Calculated properties

Sr2Cu2O5 [Pnma] by r2SCAN+U -> mean atomic volume 15 A^3/atom